the aqueous cleavage of the Al-N bond of AlF2(H2O)-NHAl(OH)2(H2O) (a cluster model of AlN) by HF2⁻, 3 further explicit waters, etchant at 1 mol/L, a path on which the metal first binds the new group
functional: PBE0-D3(BJ)/SMD//B3LYP-D4
remark: this method missed its lab check; includes the metal's uptake of water; the metal may hold too few waters; forms with a further bridge, which can be much lower, were left out
Gibbs free energy of the product complex relative to the separated reactants at 25 °C: -91.9 kJ mol⁻¹

aqueous cleavage of the In-O bond of In(OH)₂(H₂O)-OGa(OH)₂(H₂O) (a cluster model of an oxide of In, Ga, Zn or Sn, such as IGZO or ITO) by HF, plus 3 explicit H2O, etchant conc. 1 M, route beginning with attachment of the incoming group to the metal
functional: ωB97M-V/C-PCM//B3LYP-D4
remark: this method missed its lab check; includes the metal's uptake of water; the metal may hold too few waters; forms with a further bridge, which can be much lower, were left out
Gibbs free energy of the product complex relative to the separated reactants at 25 °C: -81.5 kJ mol⁻¹

aqueous cleavage of the In-O bond of In(OH)₂(H₂O)-OSn(OH)₃ (a cluster model of an oxide of In, Ga, Zn or Sn, such as IGZO or ITO) by HF, plus 3 explicit H2O, etchant conc. 1 M, route beginning with attachment of the incoming group to the metal
functional: ωB97M-V/SMD//B3LYP-D4
remark: this method missed its lab check; a structure keeps a stray imaginary mode; includes the metal's uptake of water; the metal may hold too few waters; forms with a further bridge, which can be much lower, were left out
Gibbs free energy of the product complex relative to the separated reactants at 25 °C: -90.0 kJ mol⁻¹

Al–N bond cleavage in Al(OH)₂(H₂O)-NHAl(OH)₂(H₂O) (AlN cluster model) by HF₂⁻ and NH₄⁺ in aqueous solution, 3 additional explicit water molecules, 1 M preassociated etchant, incoming ligand binds to the metal first
functional: LC-ωPBE-D3(BJ)/SMD//B3LYP-D4
remark: this method missed its lab check; includes the metal's uptake of water; the metal may hold too few waters; forms with a further bridge, which can be much lower, were left out
Gibbs free energy of the product complex relative to the separated reactants at 25 °C: -110.1 kJ mol⁻¹